- α-cristobalite SiO2(101) with 4.9 single silanols per nm², band of the Si-O stretch of OH bonded to Si (mixed with the motion of the slab's own bonds; 2 modes per cell) at the reacting site before the step O-HfCl3* + iPrOH → O-HfCl2(OiPr)* + HCl (earlier: HfCl4 binds at O-H and loses Cl as HCl), 1.6 nm² cell: GGA-PBEsol (remark: not checked against measurements; rough, from few k-points) infrared intensity per cell, sum of the two in-plane polarizations 160 km/mol